First-principles data

Within PBEsol, Pt3Se (space group #63) is found to have a density of 17.08 g/cm³, a mean distance to the nearest neighbour of 2.522 Å, a lattice constant a of 8.792 Å, a lattice constant b of 5.311 Å, a lattice constant c of 5.533 Å and a mean distance from the Pt site to its 2 nearest neighbours of 2.582 Å. Within SevenNet-l3i5 (machine-learned potential), Pt2Pd5 (space group #12) ((001) plane strained biaxially by -2%) is found to have an energy relative to the unstrained cell of 8.869 meV/atom and a mean in-plane stress, positive in tension of -4.695 GPa.